cubic perovskite RbPdF<sub>3</sub>, kelvin: 300
functional: UppASD
upper band-edge frequency ν<sub>max</sub> of the spin-wave spectrum at 300 K: 66.4 THz
upper band-edge frequency ν<sub>max</sub> of the spin-wave spectrum at 0 K: 69.8 THz
Néel temperature by the dynamics' Monte Carlo: 1618 K